Calculated properties

SCAN+rVV10 predicts that Ga2Ag2La (I4/mmm, No. 139) has a formation enthalpy of -0.51 eV per atom.
DFT (PBEsol) gives Cu4AgIr2 (R3m, No. 160) a formation enthalpy of 0.12 eV per atom.
MACE-MPA-0 (machine-learned potential) predicts that CuRuCaSi2 (F222, No. 22) (ordered, space group F222) has a formation enthalpy of -0.55 eV per atom.
HSE06 hybrid DFT predicts that CaIn2Ge (Fm-3m, No. 225) has a formation enthalpy of -0.09 eV per atom.
DFT (PBEsol) predicts that NiFe2W (P4/mmm, No. 123) has a formation enthalpy of -0.05 eV per atom.
When CuInTe2 (I-42d) is measured, the formation enthalpy is -107.1 kJ/mol, or -0.2775 eV/atom. HSE06 hybrid DFT gives CuInTe2 (R3m) (remark: doubtful: it includes the strain energy of another functional's geometry) a formation enthalpy of -0.37 eV per atom.
DFT-LDA predicts that gallium vanadate (Pnc2, No. 30) (remark: doubtful: it includes the strain energy of another functional's geometry) has a formation enthalpy of -2.41 eV per atom.
r2SCAN meta-GGA gives MnCa2O3Br (P4/nmm, No. 129) (remark: not the ground state; doubtful: it includes the strain energy of another functional's geometry) a formation enthalpy of -2.67 eV per atom.
Experimentally, MnSO4 (orthorhombic, Cmcm) has a formation enthalpy of -1.84 eV/atom. WC predicts that manganese(II) sulfate (C2/c, No. 15) (remark: not the ground state; doubtful: it includes the strain energy of another functional's geometry) has a formation enthalpy of -1.34 eV per atom.
SevenNet-0 (machine-learned potential) predicts that Ni2Pt5Co2Mn (P2/m, No. 10) has a formation enthalpy of -0.13 eV per atom.
SCAN+rVV10 gives In3Cu4Ni (P3m1, No. 156) (remark: doubtful: it includes the strain energy of another functional's geometry) a formation enthalpy of 0.30 eV per atom.
HSE06 hybrid DFT predicts that ordered In0.5Al0.5S (I-42d, No. 122) has a formation enthalpy of -0.82 eV per atom.
HSE06 hybrid DFT predicts that SnHf2Se6 (C2/m, No. 12) (remark: doubtful: it includes the strain energy of another functional's geometry) has a formation enthalpy of -1.12 eV per atom.
r2SCAN meta-GGA predicts that HfCu2S2Se (C2/m, No. 12) (remark: doubtful: it includes the strain energy of another functional's geometry) has a formation enthalpy of -0.98 eV per atom.
LAK predicts that Ga6N2P3As (P3m1, No. 156) (remark: doubtful: it includes the strain energy of another functional's geometry) has a formation enthalpy of -0.32 eV per atom.
DFT (PBEsol) gives Ga7AsSb6 (I-4m2, No. 119) a formation enthalpy of -0.13 eV per atom.